Computed values

PBEsol on HSE06 geometries predicts that a Ta substitutional on Hf next to an interstitial N atom in m-hafnium(IV) oxide (charge -3, spin 1/2, about C1 symmetry, nucleus: Hf with 7 O at 2.03 to 2.60 Å and 1 N at 2.23 Å, 3.42 Å from the atom with the most spin) has a net spin on the atom (in its Voronoi cell) of 0.024 electrons.

HSE gives a Mg substitutional on Si next to a P substitutional on Si in 4H-carborundum (4H polytype, charge +1, spin 1, on the quasi-cubic site of Si and the quasi-cubic site of Si, about C1 symmetry, nucleus: Si with 4 C at 1.85 to 1.89 Å, 3.77 Å from the atom with the most spin) a net spin on the atom (in its Voronoi cell) of 0.000 electrons, a net s spin on the atom (in its PAW sphere) of -0.003 electrons, a net p spin on the atom (in its PAW sphere) of -0.007 electrons and a net d spin on the atom (in its PAW sphere) of 0.009 electrons.